Computed values

[PBEsol+D3(BJ)] NaAuTe (No. 186) (remark: doubtful: it relaxed to a cell whose proportions differ from the given one's by over 8%): enthalpy of formation = -0.45 eV per atom
[PET-MAD-S 1.6 (machine-learned potential)] Ti2Ru5Ir (No. 38): enthalpy of formation = -0.34 eV per atom
[DFT-PBEsol] LaAuCdSb2 (P3m1): enthalpy of formation = -0.59 eV per atom
[DFT-r2SCAN] BaPd2Sn2 (No. 12): enthalpy of formation = -0.75 eV per atom